According to optB88-vdW, an Al dopant on a B site (Al_B) in hexagonal YFeCo₃B [P6/mmm, #191] (1 in 6) has a density of states within about 0.4 eV of the Fermi level of 0.968 states/eV per atom, a spin polarisation near the Fermi level of -31.25 %, a net spin moment of the cell of 25.76 μB and a largest spin moment on one atom of 2.531 μB.

At the PBEsol level, CoAgAl2 [P-3m1] shows a density of states within about 0.4 eV of the Fermi level of 0.506 states/eV per atom, a spin polarisation near the Fermi level of -13.52 % and a largest spin moment on one atom of 0.633 μB.

According to OFR2, a neutral Pt monovacancy (V_Pt) (site 3 of 3) in trigonal SnPt₃SSe₇ [P3m1, #156] (48-atom cell) has a density of states within about 0.4 eV of the Fermi level of 0.293 states/eV per atom.

According to PBEsol, PtAg3Cu4 [Pmm2] has a density of states within about 0.4 eV of the Fermi level of 0.271 states/eV per atom.

At the HSE06 level, a Fe dopant on a Co site (Fe_Co) (site 1 of 2) in hexagonal NbWCo₆ [P-6m2, #187] (1 in 18) shows a density of states within about 0.4 eV of the Fermi level of 0.475 states/eV per atom.

According to PBEsol, a Lu dopant on a Sc site (Lu_Sc) in tetragonal Sc₂MoSi₂ [P4/mbm, #127] (1 in 12) has a density of states within about 0.4 eV of the Fermi level of 0.615 states/eV per atom.

At the LDA level, a W dopant on a Zr site (W_Zr) in cubic Sr₂ZrAlO₆ [Fm-3m, #225] (1 in 4) shows a density of states within about 0.4 eV of the Fermi level of 0.332 states/eV per atom.

At the EV93 level, neutral antisite Te on the Au sublattice in cobalt gold telluride Co2AuTe4 [No. 141] (28-atom cell) shows a density of states within about 0.4 eV of the Fermi level of 0.429 states/eV per atom.

According to r2SCAN+D3(BJ), a K dopant on a Sr site (K_Sr) in orthorhombic SrCa₂ZnN [Pmmm, #47] (1 in 6) has a density of states within about 0.4 eV of the Fermi level of 0.642 states/eV per atom.

According to HSE06, a Mn dopant on a Fe site (Mn_Fe) (next to 4 Fe and 4 Si) in cubic Fe₃Si [Fm-3m, #225] (16.7% Mn) (remark: doubtful: the cells may differ in a second way, such as a distortion that only some of them made, so their differences needn't come from the stated change) has a density of states within about 0.4 eV of the Fermi level of 0.290 states/eV per atom, a spin polarisation near the Fermi level of -19.85 % and a net spin moment of the cell of 17.54 μB.

At the LDA level, a neutral Al-on-Ni antisite defect (Al_Ni) in tetragonal NiAl₅ [I4/mcm, #140] (48-atom cell) shows a density of states within about 0.4 eV of the Fermi level of 0.293 states/eV per atom.

According to BEEF-vdW, orthorhombic Sc₄PtAu₃ [Pmmm, #47] has a density of states within about 0.4 eV of the Fermi level of 0.837 states/eV per atom.